Calculated properties

We ran MACE-MPA-0 (machine-learned potential) on the strontium niobium ruthenium silicide SrNbRu₂Si₂ (P4mm, #99) and found that its K0 is 91 GPa.
We ran PBE+D3 on zinc silicon nitride (R3m, #160) and found that its K0 is 169 GPa.
We ran MACE-MPA-0+D3(BJ) (machine-learned potential) on Cd2HgZn3Se6 (P3m1) and found that its K0 is 54 GPa.
We ran DFT (PBE) on the scandium yttrium nitride Sc₃Y₂N₅ (I4/mmm, #139) and found that its K0 is 174 GPa.